Simulation summary

- tetragonal BiCa2As (space group P4/mmm): r²SCAN+rVV10 occupation n_6s per Bi atom 1.9, occupied Bi 6s band centre relative to E_F -10.87 eV, occupation n_6p per Bi atom 4.1, occupied Bi 6p band centre relative to E_F -2.42 eV, occupation n_4s per As atom 1.8, occupied As 4s band centre relative to E_F -10.36 eV
- delafossite-type NbCuN2: DFT-r2SCAN occupation n_3d per Cu atom 9.6, occupied Cu 3d band center relative to the valence band maximum -2.04 eV, occupation n_4d per Nb atom 2.8, occupied Nb 4d band center relative to the valence band maximum -4.52 eV, occupation n_2p per N atom 4.2, occupied N 2p band center relative to the valence band maximum -3.96 eV
- orthorhombic LaB2O4F (space group Pbca): DFT-r2SCAN occupation n_5d per La atom 1.0, occupied La 5d band center relative to the valence band maximum -2.71 eV, occupation n_4f per La atom 0.2, occupied La 4f band center relative to the valence band maximum -1.75 eV, occupation n_2p per B atom 1.1, occupied B 2p band center relative to the valence band maximum -4.63 eV
- tetragonal PtY2BaO5 (space group P4/mbm): DFT-r2SCAN occupation n_5p per Ba atom 5.9, occupied Ba 5p band center relative to the valence band maximum -11.77 eV, occupation n_4d per Y atom 1.2, occupied Y 4d band center relative to the valence band maximum -3.36 eV, occupation n_5d per Pt atom 8.3, occupied Pt 5d band center relative to the valence band maximum -2.55 eV
- orthorhombic RePbO4Cl (space group Pmn21): DFT-r2SCAN occupation n_6s per Pb atom 1.9, occupied Pb 6s band center relative to the valence band maximum -5.20 eV, occupation n_6p per Pb atom 0.8, occupied Pb 6p band center relative to the valence band maximum -2.68 eV, occupation n_5d per Re atom 3.9, occupied Re 5d band center relative to the valence band maximum -4.76 eV
- tetragonal InCu2Rh5La2 (space group P4/mbm): DFT-r2SCAN occupation n_3d per Cu atom 9.6, occupied Cu 3d band centre relative to E_F -3.07 eV, occupation n_5s per In atom 1.1, occupied In 5s band centre relative to E_F -5.92 eV, occupation n_5p per In atom 2.0, occupied In 5p band centre relative to E_F -2.67 eV
- tetragonal ZnCu4Ca2Ge3 (space group P-4m2): DFT-r2SCAN occupation n_3d per Cu atom 9.7, occupied Cu 3d band centre relative to E_F -3.40 eV, occupation n_3d per Zn atom 10, occupied Zn 3d band centre relative to E_F -7.55 eV, occupation n_4s per Ge atom 1.6, occupied Ge 4s band centre relative to E_F -8.75 eV
- monoclinic K4Na2FeH3F12 (space group P2): r²SCAN+U occupation n_3p per K atom 6.0, occupied K 3p band center relative to the valence band maximum -10.36 eV, occupation n_3d per Fe atom 5.5, occupied Fe 3d band center relative to the valence band maximum -4.96 eV, occupation n_1s per H atom 0.3, occupied H 1s band center relative to the valence band maximum -5.80 eV
- C10H10CrO5S (space group P-1): r²SCAN+rVV10 occupation n_3d per Cr atom 5.4, occupied Cr 3d band center relative to the valence band maximum -1.75 eV, occupation n_1s per H atom 0.7, occupied H 1s band center relative to the valence band maximum -5.09 eV, occupation n_2p per C atom 2.6, occupied C 2p band center relative to the valence band maximum -5.29 eV
- rhombohedral Pt2RhGe3 (space group R-3c): DFT-r2SCAN occupation n_4p per Ge atom 2.6, occupied Ge 4p band centre relative to E_F -4.18 eV
- orthorhombic Sn3Au5Sr2 (space group Ibam): DFT-r2SCAN occupation n_5d per Au atom 9.7, occupied Au 5d band centre relative to E_F -4.77 eV, occupation n_5s per Sn atom 1.6, occupied Sn 5s band centre relative to E_F -7.58 eV, occupation n_5p per Sn atom 3.2, occupied Sn 5p band centre relative to E_F -3.10 eV
- Ba3(Te2O5)(TeO3)Br2 (space group Pnma): DFT-r2SCAN occupation n_5p per Ba atom 5.9, occupied Ba 5p band center relative to the valence band maximum -10.41 eV, occupation n_5s per Te atom 1.3, occupied Te 5s band center relative to the valence band maximum -7.93 eV, occupation n_5p per Te atom 2.0, occupied Te 5p band center relative to the valence band maximum -3.82 eV
- rhombohedral VTl3F6 (space group R-3m): r²SCAN+U occupation n_6s per Tl atom 1.8, occupied Tl 6s band center relative to the valence band maximum -3.86 eV, occupation n_6p per Tl atom 0.4, occupied Tl 6p band center relative to the valence band maximum -4.81 eV, occupation n_3d per V atom 2.9, occupied V 3d band center relative to the valence band maximum -2.28 eV
- triclinic C17H15ClO5 (space group P-1): r²SCAN+rVV10 occupation n_3p per Cl atom 5.1, occupied Cl 3p band center relative to the valence band maximum -3.70 eV
- Ba3ZnIn4 (space group Pmmn): DFT-r2SCAN occupation n_5p per Ba atom 6.0, occupied Ba 5p band centre relative to E_F -14.27 eV, occupation n_3d per Zn atom 10, occupied Zn 3d band centre relative to E_F -7.38 eV, occupation n_5s per In atom 1.4, occupied In 5s band centre relative to E_F -5.05 eV
- orthorhombic PaAgSrS4 (space group Imma): r²SCAN+rVV10 occupation n_4d per Ag atom 9.8, occupied Ag 4d band center relative to the valence band maximum -3.40 eV, occupation n_6d per Pa atom 2.7, occupation n_5f per Pa atom 1.7, occupied Pa 5f band center relative to the valence band maximum -1.91 eV, occupation n_3p per S atom 4.7